DFT results

r²SCAN gives ScNbIr2Bi2 (space group Pmn2_1, orthorhombic) (at 300 K) a median mean free path (MFP) of heat-conducting phonons of 72 nm, a median group velocity of heat-carrying phonons of 2.1 km/s and a median heat-carrier lifetime of 34 ps.

r²SCAN predicts that MoNiP2 (space group P6_3/mmc, hexagonal) has a 1D u_rms(Mo) at 0 K of 0.031 Å, a 1D u_rms(Ni) at 0 K of 0.041 Å and a 1D u_rms(P) at 0 K of 0.043 Å.

r²SCAN + spin-orbit coupling predicts that holes in BiIn2S4 (space group Imma, orthorhombic) (remark: The undoped crystal's own electrons and holes change the coefficient by 10 μV/K or more up to 10²¹ per cm³ at 300 K, up to 10²¹ at 600 K and up to 10²¹ at 900 K, and the second set's often at heavier doping and lower temperature too. Those values, of which some even have their sign reversed, hang on the overlap, and on giving electrons and holes the same relaxation time. r2SCAN can close a real gap. HSE06 gives these bands no gap) has a Seebeck coefficient at 300 K and a carrier concentration of 1e+18 cm⁻³ of -3 uV/K, a Seebeck coefficient at 300 K and a carrier concentration of 1e+19 cm⁻³ of -3 uV/K, a Seebeck coefficient at 300 K and a carrier concentration of 1e+20 cm⁻³ of -3 uV/K and a Seebeck coefficient at 300 K and a carrier concentration of 1e+21 cm⁻³ of -6 uV/K.

r²SCAN predicts that RhSbP (space group P2_1/c, monoclinic) (at 600 K) has a single-grain lattice thermal conductivity κl (a axis, 100 nm grain) of 6.1 W/(m·K), a b-axis lattice thermal conductivity of a single 100 nm grain of 7.0 W/(m·K) and a c-axis κph within one 100 nm crystallite of 6.3 W/(m·K).

HSE06 + spin-orbit coupling predicts that Lu2MgGe2 (space group P4/mbm, tetragonal) has an undoped electrical conductivity over relaxation time along the a axis at 300 K of 150 ×10¹⁸ per Ω m s, an undoped electrical conductivity over relaxation time along the a axis at 600 K of 150 ×10¹⁸ per Ω m s, an undoped electrical conductivity over relaxation time along the a axis at 900 K of 150 ×10¹⁸ per Ω m s, an intrinsic σ/τ along c at 300 K of 280 ×10¹⁸ per Ω m s, an intrinsic σ/τ along c at 600 K of 270 ×10¹⁸ per Ω m s and an intrinsic σ/τ along c at 900 K of 270 ×10¹⁸ per Ω m s.

r²SCAN + spin-orbit coupling predicts that electrons in Na2B2O4(OH)4·6H2O (space group P-1, triclinic) has a Seebeck coefficient at 600 K and a carrier concentration of 1e+18 cm⁻³ of -693 uV/K, a Seebeck coefficient at 600 K and a carrier concentration of 1e+19 cm⁻³ of -495 uV/K, a Seebeck coefficient at 600 K and a carrier concentration of 1e+20 cm⁻³ of -298 uV/K and a Seebeck coefficient at 600 K and a carrier concentration of 1e+21 cm⁻³ of -114 uV/K.

r²SCAN predicts that Ca2BiVO6 (space group Cmc21) (remark: signs depend on the cell's orientation) has a purely electronic Pockels coefficient r13 of 0.45 pm/V, a purely electronic Pockels coefficient r23 of 0.45 pm/V, a purely electronic Pockels coefficient r33 of -0.88 pm/V, a purely electronic Pockels coefficient r42 of 0.39 pm/V and a purely electronic Pockels coefficient r51 of 0.38 pm/V.

HSE06 + spin-orbit coupling gives BiRe2O6 (space group C2/c, monoclinic) an undoped Seebeck coefficient at 300 K in the density-of-states scattering model of 4 uV/K, an undoped Seebeck coefficient at 600 K in the density-of-states scattering model of 23 uV/K and an undoped Seebeck coefficient at 900 K in the density-of-states scattering model of 46 uV/K.

r²SCAN predicts that double perovskite NaLa2RuO6 (at 300 K) has a lattice component of thermal conductivity (κl) of 3.0 W/(m·K), an isotopically pure lattice thermal conductivity of 3.0 W/(m·K), a κL at 100 nm grain size of 2.1 W/(m·K), a phononic thermal diffusivity of 1.2 mm²/s, a CV per unit volume of 2.52 MJ/(m³ K) and a heat-capacity-weighted phonon–phonon linewidth in per cent of frequency of 3.0.

r²SCAN+U predicts that Li2FeF5 (space group C2/c, monoclinic) (remark: without LO-TO splitting) has a highest optical phonon frequency at Γ of 569 cm^-1.

r²SCAN predicts that Ga2TaSbO8 (space group Cmmm, orthorhombic) (at 300 K) has a phonon frequency below which 50% of the heat is carried of 91 cm^-1 and a phonon frequency below which 90% of the heat is carried of 258 cm^-1.

r²SCAN+rVV10 and r²SCAN gives Ba3Sr2CaS6 (space group C2/m) a Fröhlich polaron coupling constant for holes of 2.55, a h⁺ polaron binding energy of 91 meV, a polaronic hole mass of 1.4 m_0 and a mean energy of the longitudinal polar phonons of 35 meV.

r²SCAN + spin-orbit coupling gives BaCdPF (space group P4/nmm, tetragonal) an undoped a-axis Seebeck coefficient at 900 K of -279 uV/K and an undoped c-axis Seebeck coefficient at 900 K of -839 uV/K.

r²SCAN predicts that half-Heusler TiPdSn (remark: signs depend on the cell's orientation) has a r41 Pockels coefficient of -1.09 pm/V.

r²SCAN gives HgAu2F8 (space group P4/mcc, tetragonal) a static relative permittivity of 5.

r²SCAN gives KLaPdO3 (space group C2/m, monoclinic) (at 300 K) a frequency at 50% cumulative lattice thermal conductivity for 100 nm grains of 68 cm^-1 and a frequency at 90% cumulative lattice thermal conductivity for 100 nm grains of 310 cm^-1.